Calculated properties

ordered Mg0.5Zn0.5O [No. 122] | r2SCAN | 1D u_rms(Mg) at 298 K 0.081 angstrom | 1D u_rms(Zn) at 298 K 0.084 angstrom | 1D u_rms(O) at 298 K 0.082 angstrom
Ca11Fe2N10 [No. 8] | r2SCAN | 1D u_rms(Ca) at 298 K 0.094 angstrom | 1D u_rms(Fe) at 298 K 0.076 angstrom | 1D u_rms(N) at 298 K 0.098 angstrom
GeSbTe3 [No. 148] | r2SCAN+rVV10 | 1D u_rms(Ge) at 298 K 0.132 angstrom | 1D u_rms(Sb) at 298 K 0.146 angstrom | 1D u_rms(Te) at 298 K 0.139 angstrom
Sr2SnS3F2 [No. 62] | r2SCAN | 1D u_rms(Sr) at 298 K 0.095 angstrom | 1D u_rms(Sn) at 298 K 0.096 angstrom | 1D u_rms(S) at 298 K 0.107 angstrom | 1D u_rms(F) at 298 K 0.104 angstrom
BaMnP2S8 [No. 147] | r2SCAN | 1D u_rms(Ba) at 298 K 0.121 angstrom | 1D u_rms(Mn) at 298 K 0.085 angstrom | 1D u_rms(P) at 298 K 0.087 angstrom | 1D u_rms(S) at 298 K 0.108 angstrom
ordered Sn0.875Ge0.125O2 [No. 71] | r2SCAN | 1D u_rms(Sn) at 298 K 0.054 angstrom | 1D u_rms(Ge) at 298 K 0.057 angstrom | 1D u_rms(O) at 298 K 0.073 angstrom
Li5GaO4 (pentalithium gallate) [No. 61] | r2SCAN | 1D u_rms(Li) at 298 K 0.102 angstrom | 1D u_rms(Ga) at 298 K 0.069 angstrom | 1D u_rms(O) at 298 K 0.080 angstrom
Mg2CoNb2O8 [No. 15] | r2SCAN+U | 1D u_rms(Mg) at 298 K 0.076 angstrom | 1D u_rms(Co) at 298 K 0.075 angstrom | 1D u_rms(Nb) at 298 K 0.063 angstrom | 1D u_rms(O) at 298 K 0.078 angstrom
CsBaPS4 [No. 62] | r2SCAN+rVV10 | 1D u_rms(Cs) at 298 K 0.164 angstrom | 1D u_rms(Ba) at 298 K 0.122 angstrom | 1D u_rms(P) at 298 K 0.111 angstrom | 1D u_rms(S) at 298 K 0.134 angstrom
MgAsS3 [No. 12] | r2SCAN+rVV10 | 1D u_rms(Mg) at 298 K 0.120 angstrom | 1D u_rms(As) at 298 K 0.096 angstrom | 1D u_rms(S) at 298 K 0.109 angstrom
Y4Al2O9 [P21/c] | r2SCAN | 1D u_rms(Y) at 298 K 0.069 angstrom | 1D u_rms(Al) at 298 K 0.064 angstrom | 1D u_rms(O) at 298 K 0.086 angstrom
CaCuSeF [No. 129] | r2SCAN | 1D u_rms(Ca) at 298 K 0.094 angstrom | 1D u_rms(Cu) at 298 K 0.139 angstrom | 1D u_rms(Se) at 298 K 0.094 angstrom | 1D u_rms(F) at 298 K 0.096 angstrom
Ag2PdRuF8 [No. 2] | r2SCAN | 1D u_rms(Ag) at 298 K 0.156 angstrom | 1D u_rms(Pd) at 298 K 0.133 angstrom | 1D u_rms(Ru) at 298 K 0.114 angstrom | 1D u_rms(F) at 298 K 0.176 angstrom
BaB12H12 (barium closo-dodecaborate) [No. 159] | r2SCAN | 1D u_rms(Ba) at 298 K 0.126 angstrom | 1D u_rms(B) at 298 K 0.133 angstrom | 1D u_rms(H) at 298 K 0.189 angstrom
LaAuSn [No. 216] | r2SCAN | 1D u_rms(La) at 298 K 0.089 angstrom | 1D u_rms(Au) at 298 K 0.108 angstrom | 1D u_rms(Sn) at 298 K 0.090 angstrom
Sr3Mn2TiO9 [P-3m1] | r2SCAN+U | 1D u_rms(Sr) at 298 K 0.072 angstrom | 1D u_rms(Mn) at 298 K 0.049 angstrom | 1D u_rms(Ti) at 298 K 0.057 angstrom | 1D u_rms(O) at 298 K 0.081 angstrom
Dy2HfS5 [No. 62] | r2SCAN | 1D u_rms(Dy) at 298 K 0.079 angstrom | 1D u_rms(Hf) at 298 K 0.071 angstrom | 1D u_rms(S) at 298 K 0.080 angstrom
Mg3SeO6 [R-3] | r2SCAN | 1D u_rms(Mg) at 298 K 0.069 angstrom | 1D u_rms(Se) at 298 K 0.051 angstrom | 1D u_rms(O) at 298 K 0.070 angstrom
Ca3MnN3 [No. 63] | r2SCAN | 1D u_rms(Ca) at 298 K 0.081 angstrom | 1D u_rms(Mn) at 298 K 0.066 angstrom | 1D u_rms(N) at 298 K 0.084 angstrom
2H-tungsten(IV) selenide | r2SCAN+rVV10 | 1D u_rms(W) at 298 K 0.065 angstrom | 1D u_rms(Se) at 298 K 0.072 angstrom
ZnVO3 [No. 2] | r2SCAN+U | 1D u_rms(Zn) at 298 K 0.088 angstrom | 1D u_rms(V) at 298 K 0.067 angstrom | 1D u_rms(O) at 298 K 0.080 angstrom
O3-type sodium ferrite | r2SCAN+U | 1D u_rms(Na) at 298 K 0.088 angstrom | 1D u_rms(Fe) at 298 K 0.065 angstrom | 1D u_rms(O) at 298 K 0.070 angstrom
LiMnF4·H2O [No. 62] | r2SCAN+U | 1D u_rms(Li) at 298 K 0.132 angstrom | 1D u_rms(Mn) at 298 K 0.081 angstrom | 1D u_rms(O) at 298 K 0.128 angstrom | 1D u_rms(H) at 298 K 0.204 angstrom | 1D u_rms(F) at 298 K 0.119 angstrom
Rb2Zn3S4 [No. 72] | r2SCAN | 1D u_rms(Rb) at 298 K 0.151 angstrom | 1D u_rms(Zn) at 298 K 0.116 angstrom | 1D u_rms(S) at 298 K 0.112 angstrom
Sm2ZrS5 [No. 62] | r2SCAN | 1D u_rms(Sm) at 298 K 0.080 angstrom | 1D u_rms(Zr) at 298 K 0.074 angstrom | 1D u_rms(S) at 298 K 0.082 angstrom
ZnBeTe2 [No. 8] | r2SCAN+rVV10 | 1D u_rms(Zn) at 298 K 0.114 angstrom | 1D u_rms(Be) at 298 K 0.111 angstrom | 1D u_rms(Te) at 298 K 0.096 angstrom
Eu2SiO3Cl2 [I4/m] | r2SCAN | 1D u_rms(Eu) at 298 K 0.103 angstrom | 1D u_rms(Si) at 298 K 0.077 angstrom | 1D u_rms(O) at 298 K 0.099 angstrom | 1D u_rms(Cl) at 298 K 0.150 angstrom
Li2RhIn [F-43m] | r2SCAN | 1D u_rms(Li) at 298 K 0.132 angstrom | 1D u_rms(Rh) at 298 K 0.099 angstrom | 1D u_rms(In) at 298 K 0.101 angstrom
NaZnHP2O7 [No. 2] | r2SCAN | 1D u_rms(Na) at 298 K 0.148 angstrom | 1D u_rms(Zn) at 298 K 0.091 angstrom | 1D u_rms(H) at 298 K 0.143 angstrom | 1D u_rms(P) at 298 K 0.076 angstrom | 1D u_rms(O) at 298 K 0.100 angstrom
Ge (germanium) [No. 96] | r2SCAN | 1D u_rms(Ge) at 298 K 0.087 angstrom
CsIn7S9 [Pmmn] | r2SCAN+rVV10 | 1D u_rms(Cs) at 298 K 0.188 angstrom | 1D u_rms(In) at 298 K 0.122 angstrom | 1D u_rms(S) at 298 K 0.121 angstrom
Zn3GaAlSe6 [No. 146] | r2SCAN | 1D u_rms(Zn) at 298 K 0.117 angstrom | 1D u_rms(Ga) at 298 K 0.103 angstrom | 1D u_rms(Al) at 298 K 0.102 angstrom | 1D u_rms(Se) at 298 K 0.102 angstrom